{"formula": "2H-copper aluminum oxide", "sg": "P63/mmc", "case": "+1.6% uniaxial deformation along [11-20]", "xc": "DFT (PBEsol)", "energy difference ΔE with respect to the unstrained lattice [meV per atom]": 1.793, "uniaxial stress (tension positive) [GPa]": 4.092}
{"formula": "Ba2SrCu3As3", "sg": "R32", "case": "uniaxial [11-20] strain of +1%, laterally clamped", "xc": "PET-OMat-S (machine-learned potential)", "energy difference ΔE with respect to the unstrained lattice [meV per atom]": 0.879, "uniaxial stress (tension positive) [GPa]": 1.109}
{"formula": "Li3N", "sg": "P6/mmm", "case": "-2% biaxial strain in the (0001) plane", "xc": "PET-OMAD-S (machine-learned potential)", "energy difference ΔE with respect to the unstrained lattice [meV per atom]": 4.499, "average in-plane stress (tensile positive) [GPa]": -3.505}
{"formula": "InGaAl4Se6", "sg": "Cm", "case": "[010]–[001] shear strain: +3.38%", "xc": "rev-vdW-DF2", "energy difference ΔE with respect to the unstrained lattice [meV per atom]": 0.667, "τ [GPa]": 0.245}
{"formula": "Ba3Sn5", "sg": "Cmcm", "case": "(001) biaxial strain, ε = +1%", "xc": "PET-MAD-S 1.6 (machine-learned potential)", "energy difference ΔE with respect to the unstrained lattice [meV per atom]": 1.294, "average in-plane stress (tensile positive) [GPa]": 0.565}
{"formula": "Sc3CoGa3Ge2", "sg": "P-62m", "case": "+0.75% uniaxial deformation along [1-100]", "xc": "PET-MAD-S 1.6 (machine-learned potential)", "energy difference ΔE with respect to the unstrained lattice [meV per atom]": 0.365, "uniaxial stress (tension positive) [GPa]": 1.014}
{"formula": "Mo3S4", "sg": "R-3", "case": "[11-20]–[0001] shear strain: +1.5%", "xc": "DFT (r2SCAN)", "energy difference ΔE with respect to the unstrained lattice [meV per atom]": 0.487, "τ [GPa]": 0.567}
{"formula": "In3GaTe2Se2", "sg": "R3m", "case": "+2.4% biaxial strain in the (0001) plane", "xc": "rev-vdW-DF2", "energy difference ΔE with respect to the unstrained lattice [meV per atom]": 6.935, "average in-plane stress (tensile positive) [GPa]": 1.442}
{"formula": "CuBeSe2", "sg": "I-42d", "case": "uniaxial [110] strain of +1%, laterally clamped", "xc": "PET-OMat-S (machine-learned potential)", "energy difference ΔE with respect to the unstrained lattice [meV per atom]": 0.584, "uniaxial stress (tension positive) [GPa]": 0.999}
{"formula": "KHg4Bi3", "sg": "P4/mmm", "case": "-4.5% biaxial strain in (001), no Poisson relaxation", "xc": "DFT (r2SCAN)", "energy difference ΔE with respect to the unstrained lattice [meV per atom]": 40.77, "average in-plane stress (tensile positive) [GPa]": -4.969}
{"formula": "MoPd7", "sg": "I4/mmm", "case": "(100) biaxial strain, ε = -1.5%", "xc": "GFN1-xTB (tight binding)", "energy difference ΔE with respect to the unstrained lattice [meV per atom]": 3.389, "average in-plane stress (tensile positive) [GPa]": -2.518}
{"formula": "RhSn2", "sg": "Pnma", "case": "+3.6% shear strain between [001] and [100]", "xc": "MACE-MPA-0 (machine-learned potential)", "energy difference ΔE with respect to the unstrained lattice [meV per atom]": 2.758, "τ [GPa]": 1.165}
{"formula": "Hg2ZnSb2", "sg": "P3m1", "case": "(0001) biaxial strain, ε = +1%", "xc": "PET-OMAD-S (machine-learned potential)", "energy difference ΔE with respect to the unstrained lattice [meV per atom]": 0.944, "average in-plane stress (tensile positive) [GPa]": 0.605}
{"formula": "SiBi4Se7", "sg": "P-3m1", "case": "(0001) biaxial strain, ε = -4.5%", "xc": "rVV10", "energy difference ΔE with respect to the unstrained lattice [meV per atom]": 32.05, "average in-plane stress (tensile positive) [GPa]": -4.180}
{"formula": "SrSb4O6Br2", "sg": "I4/mmm", "case": "(001) biaxial strain, ε = -1.5%", "xc": "rVV10", "energy difference ΔE with respect to the unstrained lattice [meV per atom]": 4.565, "average in-plane stress (tensile positive) [GPa]": -2.652}
{"formula": "4Ha-tantalum diselenide", "case": "[1-100]–[0001] shear strain: +3.6%", "xc": "rev-vdW-DF2", "remark": "doubtful: the cell's symmetry or starting geometry may have kept it from a lower structure", "energy difference ΔE with respect to the unstrained lattice [meV per atom]": 1.290, "τ [GPa]": 0.164}
{"formula": "Cu2HgSiSeTe3", "sg": "Cm", "case": "+3% biaxial strain in the (100) plane", "xc": "DFT (r2SCAN)", "energy difference ΔE with respect to the unstrained lattice [meV per atom]": 15.97, "average in-plane stress (tensile positive) [GPa]": 3.142}
{"formula": "Co3Ni", "sg": "P63/mmc", "case": "-0.8% uniaxial deformation along [1-100]", "xc": "MACE-MPA-0 (machine-learned potential)", "energy difference ΔE with respect to the unstrained lattice [meV per atom]": 0.638, "uniaxial stress (tension positive) [GPa]": -2.361}
{"formula": "Bi5SbS4Te5", "sg": "P3m1", "case": "(0001) biaxial strain, ε = +1%", "xc": "r2SCAN+D3(BJ)", "energy difference ΔE with respect to the unstrained lattice [meV per atom]": 1.517, "average in-plane stress (tensile positive) [GPa]": 0.810}
{"formula": "Ni6BBi2", "sg": "Fm-3m", "case": "uniaxial [110] strain of +1%, laterally clamped", "xc": "PET-OMAD-S (machine-learned potential)", "energy difference ΔE with respect to the unstrained lattice [meV per atom]": 0.599, "uniaxial stress (tension positive) [GPa]": 1.303}
{"formula": "TaNb9", "sg": "P4/mmm", "case": "+2% biaxial strain in the (001) plane, other dimensions held", "xc": "MACE-MPA-0 (machine-learned potential)", "energy difference ΔE with respect to the unstrained lattice [meV per atom]": 15.19, "average in-plane stress (tensile positive) [GPa]": 6.280}
{"formula": "Mo10B4AsP", "sg": "I422", "case": "-2% uniaxial deformation along [100]", "xc": "PET-OMAD-S (machine-learned potential)", "energy difference ΔE with respect to the unstrained lattice [meV per atom]": 4.723, "uniaxial stress (tension positive) [GPa]": -6.089}
{"formula": "NiPd2Sn4", "sg": "Cm", "case": "(010) biaxial strain, ε = -3%", "xc": "MACE-MPA-0 (machine-learned potential)", "energy difference ΔE with respect to the unstrained lattice [meV per atom]": 14.00, "average in-plane stress (tensile positive) [GPa]": -3.981}
{"formula": "Sb4S3", "sg": "R-3m", "case": "+2% biaxial strain in (0001), no Poisson relaxation", "xc": "rev-vdW-DF2", "energy difference ΔE with respect to the unstrained lattice [meV per atom]": 7.697, "average in-plane stress (tensile positive) [GPa]": 2.309}
{"formula": "MoRh3Al2", "sg": "P4/mmm", "case": "+1.5% uniaxial strain along [001], other dimensions held", "xc": "DFT (PBEsol)", "energy difference ΔE with respect to the unstrained lattice [meV per atom]": 3.392, "uniaxial stress (tension positive) [GPa]": 4.907}
{"formula": "Zr2Pt2Te3Se5", "sg": "Pm", "case": "+1.6% uniaxial deformation along [010]", "xc": "BEEF-vdW", "energy difference ΔE with respect to the unstrained lattice [meV per atom]": 1.890, "uniaxial stress (tension positive) [GPa]": 1.338}
{"formula": "wurtzite indium arsenide", "sg": "P63mc", "case": "+3% uniaxial deformation along [0001]", "xc": "hybrid DFT (HSE06)", "remark": "doubtful: the result may have an error that comes from the set-up or the analysis", "energy difference ΔE with respect to the unstrained lattice [meV per atom]": 8.491, "uniaxial stress (tension positive) [GPa]": 3.505}
{"formula": "hexagonal Gd2O3", "sg": "P-3m1", "case": "+5.4% shear strain between [11-20] and [1-100]", "xc": "PET-OMat-S (machine-learned potential)", "energy difference ΔE with respect to the unstrained lattice [meV per atom]": 5.834, "τ [GPa]": 2.477}
{"formula": "HgZn3S3Te", "sg": "R3m", "case": "-0.8% biaxial strain in the (0001) plane", "xc": "N12", "energy difference ΔE with respect to the unstrained lattice [meV per atom]": 1.197, "average in-plane stress (tensile positive) [GPa]": -0.871}
{"formula": "InAl3P2SbAs", "sg": "Cm", "case": "(100) biaxial strain, ε = +2%", "xc": "PET-MAD-S 1.6+D3(BJ) (machine-learned potential)", "energy difference ΔE with respect to the unstrained lattice [meV per atom]": 8.332, "average in-plane stress (tensile positive) [GPa]": 2.728}
{"formula": "AuRhSe2", "sg": "P63/mmc", "case": "[0001]–[11-20] shear strain: +6.75%", "xc": "mBEEF", "energy difference ΔE with respect to the unstrained lattice [meV per atom]": 5.270, "τ [GPa]": 1.134}
{"formula": "OI-hafnium oxide", "case": "[001]–[010] shear strain: +4.5%", "xc": "PET-OMAD-S (machine-learned potential)", "energy difference ΔE with respect to the unstrained lattice [meV per atom]": 9.148, "τ [GPa]": 5.960}